transition-state theory on r2SCAN+rVV10 gives the reaction [C4H9S]* + ZrCp(NMe2)3 → NMe2* + [C4H9S]Zr(C5H5)(NMe2)2 (ZrCp(NMe2)3 = (cyclopentadienyl)tris(dimethylamido)zirconium) at a full inhibitor layer of butanethiol (bound by BuSH + OH* → C4H9S* + H2O; 3.3 per nm²) on amorphous HfO₂ with 6.7 OH per 100 Å² of surface (1.19 nm² cell, gas at 10 Pa) (remark: not checked against measurements; from a constrained structure, not a true saddle; one patch of a glass that a learned potential made; with estimated vibrations) a log10 of the net rate per site in s⁻¹, ignoring competing reactions (150 °C) of -11.8, a log10 of the net rate per site in s⁻¹, ignoring competing reactions (250 °C) of -10.6 and a log10 of the net rate per site in s⁻¹, ignoring competing reactions (350 °C) of -9.7.
transition-state theory on rev-vdW-DF2//r2SCAN+rVV10 predicts that the reaction Ru(EtCp)2 → C14H17Ru* + H* (by C-H scission; Ru(EtCp)2 = bis(ethylcyclopentadienyl)ruthenium) at a full inhibitor layer of (diethylamino)trimethylsilane (bound by SiMe3(NEt2) → SiC7H18N* + ½ H2; 1.9 per nm²), less one molecule per cell, on clean ruthenium (0001) surface (1.57 nm² cell, gas at 10 Pa) (remark: not checked against measurements; an unconfirmed saddle; assumes that the H is carried off; the inhibitors move aside, over an unknown barrier; with estimated vibrations) has a log10 of the net rate per site in s⁻¹, ignoring competing reactions (150 °C) of 3.4, a log10 of the net rate per site in s⁻¹, ignoring competing reactions (250 °C) of 4.1 and a log10 of the net rate per site in s⁻¹, ignoring competing reactions (350 °C) of 4.1.
transition-state theory on r2SCAN+rVV10 predicts that the reaction Co(CO)2* + H2 → CoH(CO)2* + H* (with that H on an atom that held the fragment) on methylated amorphous SiO2 (a model of SiOCH), with 2.8 Si-CH3 and 1.4 OH per nm², carrying the product of O-H* + CoCp(CO)2 → O-Co(CO)2* + CpH (1.45 nm² cell, gas at 10 Pa) (remark: not checked against measurements; a structure isn't fully relaxed; one patch of a glass that a learned potential made; the product can fall back, so it assumes a further step that takes 1 s; the slab may have a lower form; with estimated vibrations) has a log10 of the net rate per site in s⁻¹, ignoring competing reactions (150 °C) of -9.2, a log10 of the net rate per site in s⁻¹, ignoring competing reactions (250 °C) of -9.5, a log10 of the net rate per site in s⁻¹, ignoring competing reactions (350 °C) of -9.8 and a log10 of the net rate per site in s⁻¹, ignoring competing reactions (450 °C) of -10.0.
transition-state theory on r2SCAN+rVV10 predicts that the reaction [C4H9S]* + Al(iBu)3 → iBu* + [C4H9S]Al(iBu)2 (Al(iBu)3 = triisobutylaluminium) at a full inhibitor layer of butanethiol (bound by BuSH → C4H9S* + ½ H2; 6.1 per nm²) on clean tungsten (110) surface (1.48 nm² cell, gas at 10 Pa) (remark: not checked against measurements; an inhibitor lifts off the surface, over an unknown barrier; from a constrained structure, not a true saddle; the final products' energy is unknown; with estimated vibrations) has a log10 of the net rate per site in s⁻¹, ignoring competing reactions (150 °C) of -67.0, a log10 of the net rate per site in s⁻¹, ignoring competing reactions (250 °C) of -54.9 and a log10 of the net rate per site in s⁻¹, ignoring competing reactions (350 °C) of -46.7.
transition-state theory on rev-vdW-DF2//r2SCAN+rVV10 predicts that the reaction Mo(C6H6)2 → Mo(C6H6)* + C6H6 on O-covered TiN(111) (1 ML O in the sites the next N layer would occupy), 1/3 of the O carrying H (0.93 nm² cell, gas at 10 Pa) (remark: this method missed its lab check on sticking probabilities; a lower path may exist; a structure isn't fully relaxed) has a log10 of the net rate per site in s⁻¹, ignoring competing reactions (150 °C) of -10.1, a log10 of the net rate per site in s⁻¹, ignoring competing reactions (250 °C) of -8.1, a log10 of the net rate per site in s⁻¹, ignoring competing reactions (350 °C) of -6.6 and a log10 of the net rate per site in s⁻¹, ignoring competing reactions (450 °C) of -5.5.